Computed values

Compound	Space group	lab value	Theory	Formation energy [eV/atom]
molybdenum dioxide	Pbcn	MoO2 (P21/c): formation enthalpy = -588.9 kJ/mol (298 K)	r2SCAN	-2.06